Task: estimate the HSE06 result for H substituting for O in a stack of amorphous ZrO2 sandwiched between TiN(001) electrodes, with 5.2 nm⁻² of excess O (1.9 angstrom from the electrode's outer atomic plane at interface no. 1, bonding partners 1 Ti and 2 Zr, 8.6×10¹³ per square centimetre) (remark: one site in one model).
Answer: number of electrons the electrode gains from the defect, from Bader analysis 0.40 and qB(H), the net Bader charge -0.62 e

Q: What does HSE06 give for F_O in the TiN(001)/m-HfO2(010)/TiN(001) stack with 3.7 excess O per nm² (site in the monoclinic-phase HfO2 film with 3 Hf bonds, 4.7 Å from the electrode's outermost plane at interface 1, 9.4×10¹³ cm⁻²) (remark: one site in one model)?
A: The number of electrons the electrode gains from the defect, from Bader analysis is 0.61, the length of the shortest bond formed by the F atom, with Hf is 2.060 Å and the qB(F), the net Bader charge is -0.80 e.